DFT results

Ag<sub>2</sub>ZnFeO<sub>4</sub> in P2/m by r2SCAN -> volume 11.8 A^3/atom
InSbSe<sub>3</sub> in Pnma by r²SCAN+rVV10 -> crystallographic density D<sub>x</sub> 5.80 g/cm^3, formation energy ΔE<sub>cp</sub> relative to the most competing phases -10 meV per atom, cohesion energy 3.20 eV per atom [experiment: InSbSe3 (α, orthorhombic): density 6.16 g/cm³]
Hg<sub>3</sub>CdS<sub>4</sub> in P3<sub>1</sub>21 by r2SCAN -> total magnetic moment per atom 0.00 μB per atom
CsICl2 in Pbcn by r²SCAN+rVV10 -> crystallographic density D<sub>x</sub> 3.63 g/cm^3, cohesion energy 2.58 eV per atom [experiment: CsICl2 (R-3m): density 3.86 g/cm³]
Yb<sub>3</sub>Au<sub>4</sub> in R-3 by r2SCAN -> crystallographic density D<sub>x</sub> 13.85 g/cm^3, formation energy ΔE<sub>cp</sub> relative to the most competing phases -19 meV per atom, cohesion energy 3.73 eV per atom, DOS at the Fermi level 0.69 per eV per atom
La<sub>2</sub>ZrZn<sub>9</sub> in R3m by r2SCAN (remark: the magnetic order is undecided) -> total magnetic moment per atom 0.00 μB per atom
CdSnTeO<sub>6</sub> in P312 by r²SCAN+rVV10 -> crystallographic density D<sub>x</sub> 6.58 g/cm^3, formation energy ΔE<sub>cp</sub> relative to the most competing phases 32 meV per atom, cohesion energy 4.20 eV per atom
Cs2AgCuTe4 in I-4m2 by r2SCAN -> total magnetic moment per atom 0.00 μB per atom
KRa<sub>2</sub>Nb<sub>3</sub>O<sub>10</sub> in P1 by HSE06 -> computed E<sub>gap</sub> 3.40 eV
Cs<sub>2</sub>SrFeZr<sub>2</sub>F<sub>14</sub> in Amm2 by r²SCAN+U -> volume 17.0 A^3/atom
cubic HfO<sub>2</sub> in Fm-3m by r2SCAN -> E<sub>f</sub> -3.76 eV per atom [experiment: HfO2 (monoclinic, P21/c): formation enthalpy -1144.7 kJ/mol (298 K)]
Ca<sub>2</sub>Co<sub>3</sub>Fe<sub>2</sub>O<sub>10</sub> in C2 by r2SCAN -> E<sub>f</sub> -1.86 eV per atom
Ba<sub>2</sub>YRuO<sub>6</sub> in Fm-3m by r2SCAN -> E<sub>f</sub> -2.75 eV per atom
BaSnS<sub>3</sub> in Imma by r2SCAN -> volume 25.5 A^3/atom
WO<sub>3</sub> in P6<sub>3</sub> by HSE06 -> computed minimum direct band gap 3.81 eV [experiment: WO3 (P21/c): smallest direct gap 3.5 eV (direct optical gap, photoelectrochemical)]
TiPd in Cmcm by r2SCAN -> E<sub>f</sub> -0.53 eV per atom
V3O4 in Cmmm by r²SCAN+U -> transport spin polarization for the optimal current direction 0.0 %, largest altermagnetic splitting between spin-up and spin-down bands 0.00 eV, avg. altermagnetic splitting ΔE<sub>avg</sub> 0.000 eV
KMn<sub>2</sub>AsS in Pnma by r2SCAN -> site magnetic moment (max.) 4.12 μ_B, μ_0M_s 0.00 T, lowest energy among non-FM spin configurations, referenced to FM -247 meV per magnetic atom
Ni<sub>2</sub>ZnSi in P2<sub>1</sub> by r2SCAN -> crystallographic density D<sub>x</sub> 7.66 g/cm^3, formation energy ΔE<sub>cp</sub> relative to the most competing phases 34 meV per atom, cohesion energy 4.26 eV per atom, DOS at the Fermi level 0.30 per eV per atom
CaNi<sub>3</sub>Al<sub>2</sub> in P6/mmm by r2SCAN -> total magnetic moment per atom 0.00 μB per atom
KCuF4 in C2/m by r2SCAN -> volume 14.4 A^3/atom
WCl<sub>4</sub> in P-1 by r²SCAN+U+rVV10 (remark: the magnetic order is undecided) -> μ_0M_s 0.19 T, lowest energy among non-FM spin configurations, referenced to FM 1 meV per magnetic atom
MnAs2O4 in I-4 by r²SCAN+U -> crystallographic density D<sub>x</sub> 3.34 g/cm^3, formation energy ΔE<sub>cp</sub> relative to the most competing phases 77 meV per atom
BaZnBr<sub>4</sub> in P-42<sub>1</sub>c by PBEsol, fully quasi-harmonic -> PBEsol orientation-averaged coefficient of linear thermal expansion α at 300 K in the full quasiharmonic approximation 33.1 ×10⁻⁶ K⁻¹